{"compound": "TlTaS3", "space_group": "P63mc", "method": "r2SCAN", "formation energy from the elements [eV per atom]": -0.90}
{"compound": "Cu5AlS4", "space_group": "P-42m", "method": "r2SCAN", "average volume per atom [Å3/atom]": 15.8}